| crystal | symmetry | system | method | remark | a$_{iso}$(²⁷Al) [MHz] | ²⁷Al anisotropic hyperfine constant b (A∥ = a + 2b) [MHz] |
|---|---|---|---|---|---|---|
| wurtzite AlN | P63mc | Si on Al's site next to a vacancy of N, charge +1, spin 1/2, about Cs symmetry, nucleus: Al with 4 N at 1.87 to 1.92 Å, 3.09 Å from the atom with the most spin, mean of 2 alike | DD-PBE0 on HSE06 geometries | the isotropic part lacks core polarization | 12.2 | 1.14 |
| sapphire (Al$_2$O$_3$) | - | complex of a La atom occupying an Al lattice site and a Zn atom occupying an Al lattice site (La$_\text{Al}$–Zn$_\text{Al}$), charge 0, spin 1/2, about C1 symmetry, nucleus: Al with 6 O at 1.85 to 1.98 Å, 1.85 Å from the atom with the most spin | DD-PBE0 on HSE06 geometries | the isotropic part lacks core polarization | -15.3 | 0.80 |